Calculated properties

Task: estimate the rev-vdW-DF2 on r2SCAN+rVV10 geometries result for one Ne atom in normal-density SiO2 continuous random network generated by bond switching (bottleneck geometry for a single cell: centre to nearest atom of the empty glass 2.52 Å, shortest guest–glass separation Ne···O 2.59 Å) (remark: the same calculation in r2SCAN+rVV10 missed its lab check on average over such films; the glass is a bond-switching model).
Answer: Ea for permeation (highest transition state on the easiest route through the glass vs. the free gas) 0.09 eV and migration energy Em (deepest site to the peak of the lowest-barrier path across the glass) 0.20 eV

Q: What does r2SCAN on r2SCAN+rVV10 geometries give for one He atom in porous organosilicate glass (SiCOH) with two methyl groups to three Si (modelled as Si27C18O45H54) (at one cell's bottleneck, centred 3.19 Å from the nearest atom of the undisturbed glass, closest contact He to H 3.22 Å) (remark: not checked against measurements; the glass is a bond-switching model)?
A: The Ea for permeation (highest transition state on the easiest route through the glass vs. the free gas) is 0.00 eV and the migration energy Em (deepest site to the peak of the lowest-barrier path across the glass) is 0.00 eV.